Calculated properties

Q: What does DFT (PBEsol) give for Ba$_{3}$As$_{2}$Bi [No. 189] (remark: without LO-TO splitting)?
A: The highest phonon wavenumber at q = 0 (without LO–TO splitting) is 185 1/cm.

Task: estimate the DFT (PBEsol) result for cubic Laves phase UAl$_{2}$ (remark: without LO-TO splitting).
Answer: highest phonon wavenumber at q = 0 (without LO–TO splitting) 450 1/cm